Computed values

When intermetallic LaZnAl (space group Imm2) (biaxially strained by +2% in the (001) plane) is calculated with r2SCAN, the lowest Γ-point phonon frequency excluding acoustic modes (imaginary reported as negative) is 72.23 cm^-1. We ran PET-MAD-S 1.6 (machine-learned potential) on yttrium hafnium zirconium nitride (Y4HfZrN6) (space group C2/m) (biaxially strained by -3.6% in the (001) plane) and found that its lowest Γ-point phonon frequency excluding acoustic modes (imaginary reported as negative) is 124.2 cm^-1. When SnGeSe4 (space group C2/m) is calculated with optB88-vdW, the lowest Γ-point phonon frequency excluding acoustic modes (imaginary reported as negative) is 58.13 cm^-1. When gallium vanadium oxide (GaVO4) (space group I-4) (at 4 gigapascals) is calculated with GAM, the lowest Γ-point phonon frequency excluding acoustic modes (imaginary reported as negative) is 139.3 cm^-1. When TiNH (space group F-43m) (lattice parameters set to ZrNH values) is calculated with PBEsol+U, the lowest Γ-point phonon frequency excluding acoustic modes (imaginary reported as negative) is -157.2 cm^-1. We ran r2SCAN on intermetallic Ti5Ru (space group Cmmm) (uniaxial [100] strain of +3%) and found that its lowest Γ-point phonon frequency excluding acoustic modes (imaginary reported as negative) is 105.8 cm^-1. We ran PET-OMat-S (machine-learned potential) on magnesium vanadium oxide (Mg3VO4) (space group P2/c) (biaxially strained by -1.2% in the (100) plane) and found that its lowest Γ-point phonon frequency excluding acoustic modes (imaginary reported as negative) is 234.9 cm^-1. When CTe2 (space group Pa-3) (at 1.5 gigapascals) is calculated with rev-vdW-DF2 (remark: doubtful: the differences between the cells may be largely numerical noise or rounding), the lowest Γ-point phonon frequency excluding acoustic modes (imaginary reported as negative) is -46.12 cm^-1. We ran MACE-MPA-0 (machine-learned potential) on In2Al4N3As3 (space group P3m1) and found that its lowest Γ-point phonon frequency excluding acoustic modes (imaginary reported as negative) is 36.10 cm^-1. We ran vdW-DF3-opt1 on Sb2Se2Te (space group R-3m) (-3% uniaxial strain along [11-20]) and found that its lowest Γ-point phonon frequency excluding acoustic modes (imaginary reported as negative) is 55.54 cm^-1. We ran r2SCAN on Ga4As2BiP (space group I-4) (+1.6% biaxial strain in the (110) plane, other dimensions held) and found that its lowest Γ-point phonon frequency excluding acoustic modes (imaginary reported as negative) is 67.70 cm^-1. When ReNi8 (space group I4/mmm) is calculated with r2SCAN, the lowest Γ-point phonon frequency excluding acoustic modes (imaginary reported as negative) is 151.6 cm^-1. We ran MACE-MPA-0 (machine-learned potential) on AlGa2BSb4 (space group P3m1) (+2% biaxial strain in (0001), no Poisson relaxation) and found that its lowest Γ-point phonon frequency excluding acoustic modes (imaginary reported as negative) is 40.11 cm^-1. We ran r²SCAN+D3(BJ) on IO2F (space group Cc) (+1% biaxial strain in the (010) plane) (remark: doubtful: it relaxed to a cell whose proportions differ from the given one's by over 8%) and found that its lowest Γ-point phonon frequency excluding acoustic modes (imaginary reported as negative) is 90.95 cm^-1. When lithium yttrium lutetium arsenide (Li6YLuAs4) (space group C2/m) (biaxially strained by +3% in the (100) plane) is calculated with HSE06, the lowest Γ-point phonon frequency excluding acoustic modes (imaginary reported as negative) is 77.62 cm^-1. We ran PET-OMat-S (machine-learned potential) on Pb5SSe4 (space group R3m) (lattice parameters set to Hg5SSe4 values) and found that its lowest Γ-point phonon frequency excluding acoustic modes (imaginary reported as negative) is -40.83 cm^-1.